- orthorhombic Cs2Mg3SiAs4 [No. 21]: r2SCAN+rVV10 atomic volume 27.9 Å³ per atom
- trigonal SnGeSe3 [No. 162]: r2SCAN+rVV10 EFG tensor eigenvalue V_zz for Sn 0.04 ×10²¹ V/m², EFG tensor eigenvalue V_zz for Ge -5.27 ×10²¹ V/m², germanium electric field gradient (EFG) asymmetry parameter 0.00, Ge NQCC (absolute value) 25.0 MHz, highest-frequency Ge NQR line 4.16 MHz, EFG tensor eigenvalue V_zz for Se 22.6 ×10²¹ V/m²
- Ca2AgAu4Ga3 [P-4m2]: DFT (r2SCAN) EFG tensor eigenvalue V_zz for Ca 0.90 ×10²¹ V/m², calcium electric field gradient (EFG) asymmetry parameter 0.25, Ca NQCC (absolute value) 0.891 MHz, highest-frequency Ca NQR line 0.190 MHz, EFG tensor eigenvalue V_zz for Ag 0.79 ×10²¹ V/m², silver electric field gradient (EFG) asymmetry parameter 0.00
- tetragonal WPt2Zn [No. 123]: DFT (r2SCAN) reflectivity for light of wavelength 450 nm 51 %, reflectivity for light of wavelength 550 nm 54 %, reflectivity for light of wavelength 633 nm 60 %, reflectivity for light of wavelength 650 nm 61 %